With r2SCAN meta-GGA, we obtain for Ni3SiO5 (C2/m) a computed band gap of 2.10 eV.
With HSE06 hybrid DFT, we obtain for TlInO2 (R-3m) a computed band gap of 1.35 eV.
Calculations on LiBe2NbO4 (P6_3/mmc) with r2SCAN meta-GGA yield a computed band gap of 2.37 eV.
With HSE06 hybrid DFT, we obtain for Bi3Al5O12 (Ia-3d) a computed band gap of 4.36 eV.
With HSE06 hybrid DFT, we obtain for MgIn3SnP5 (Cm) a computed band gap of 1.24 eV.
Calculations on PtAuInBi (Pmm2) with r2SCAN meta-GGA yield a computed band gap of 0.00 eV.
Calculations on TeSe2O6 (Pa-3) with r²SCAN+rVV10 yield a computed band gap of 2.41 eV.
With HSE06 hybrid DFT, we obtain for Pb4CuSe4Br (P3m1) a computed band gap of 1.15 eV.
With HSE06 hybrid DFT, we obtain for ordered Sr0.5Ca0.5B6O4N4 (Pc) a computed band gap of 5.88 eV.
Calculations on RaSiO3 (Pnma) with DD-r²SCANH with spin-orbit coupling yield a computed band gap of 7.34 eV.
With r²SCANh, we obtain for HgAsP (Pna21) a computed band gap of 1.46 eV.
Calculations on Ra2PbTiO6 (P4mm) with HSE06 hybrid DFT yield a computed band gap of 2.10 eV.
Calculations on Ge2TeO6 (P-31m) with HSE06 hybrid DFT yield a computed band gap of 3.05 eV.
With HSE06+D3, we obtain for ordered GaSe0.75S0.25 (P2/m) a computed band gap of 2.40 eV.
With HSE06 hybrid DFT, we obtain for GdScWO6 (Pna2_1) a computed band gap of 4.92 eV.
With r2SCAN meta-GGA, we obtain for Ca2AgN (P21/m) a computed band gap of 0.00 eV.